## the gas-phase dissociative ionization e⁻ + GaCl(OH)2 → GaCl(OH)⁺ + OH + 2 e⁻
B2GP-PLYP-D3(BJ)//ωB97X-D3(BJ) results
remark: not checked against measurements
thermochemical threshold energy at 0 K: 12.23 eV

## gas-phase dissociative ionization e⁻ + MoO(OMe) → MoO + OCH3⁺ (rearranged) + 2 e⁻
B2GP-PLYP-D3(BJ)//ωB97X-D3(BJ) results
remark: not checked against measurements
thermochemical threshold energy at 0 K: 11.82 eV